DFT results

[DFT (r2SCAN)] V5Zn in Cmmm: average volume per atom = 13 Å³ per atom